Computed values

At the ωB97X-D3(BJ) level, gas-phase ligand exchange between RuH2(O)F2 and SiH4 to form RuH3(O)F and SiH3F (remark: a species has a lower, rearranged form) shows a Ru-F distance (reacting bond in the first reactant) of 1.87 Å, a Ru-F Mayer bond order (reacting bond in the first reactant) of 0.75 and a Hirshfeld charge on the Ru in the first reactant of 0.75 e.